Computed values

Crystal	Symmetry	Theory	Formation energy from the elements [eV/atom]
PbCd2S3	Imm2, No. 44	SevenNet-l3i5 (machine-learned potential)	-0.54